{"formula": "spinel Lu₂MgS₄", "case": "input structure in space group I41/amd", "xc": "PBE+D3", "computed direct band gap [eV]": 1.681}